First-principles data

The (111) surface of Sc2CuAl [Fm-3m] was studied in DFT (r2SCAN), where its vacuum work function equals 3.06 eV.
Within DFT (r2SCAN), Sr4CaO5 [R-3m] is found to have a net spin moment of 0.00 μB per atom.
Within r²SCANh, Sr5Ir2O9 [P321, no. 150] is found to have a theoretical direct gap E_g^dir of 1.22 eV, a calculated density of 6.99 g/cm3 and an energy relative to competing phases of 24 meV/atom.
Within r²SCAN+rVV10, a Cs2Co3Ga13(001) slab [Pmma, no. 51] (treated as non-magnetic) is found to have a surface energy of 0.38 J m-2.
Within r²SCANh, Y4Ta12O35Se [Cm, no. 8] is found to have a theoretical band gap of 2.48 eV.
Fe2Co2BAs2 [I4/m, no. 87] was studied in DFT (r2SCAN), where its V/N equals 11.9 Å3/atom.
Within hybrid DFT (HSE06), InGaO3 [Pnma, no. 62] is found to have a min[E_CB2(k) − E_CB1(k)] for k near the CBM (HSE06, up to 5 eV) of 1.69 eV.
Within r²SCAN+rVV10, CsY10O10 [I4/mmm] (remark: the magnetic order is undecided) is found to have a maximum local magnetic moment of 0.06 μB, a saturation magnetization of 0.01 T and a magnitude of the spin polarisation P at the Fermi energy of 0.00 %.
Fe5Ga3C [P63/mcm] was studied in DFT (r2SCAN), where its calculated density equals 7.77 g/cm3, its energy relative to competing phases equals 175 meV/atom, its atomization energy per atom equals 4.32 eV atom⁻¹ and its DOS at the Fermi level equals 0.44 per eV per atom.
Within DFT (r2SCAN), La23TcO25(O2)11F [Pm, no. 6] is found to have a heat of formation of -3.05 eV atom⁻¹.
Within hybrid DFT (HSE06), Li5CuS3 [I-4m2, no. 119] is found to have a heat of formation of -1.27 eV atom⁻¹.
LuYSeS [R3m, no. 160] was studied in DFT (PBEsol), where its modulus of elasticity in shear equals 57 GPa and its elastic modulus equals 142 GPa.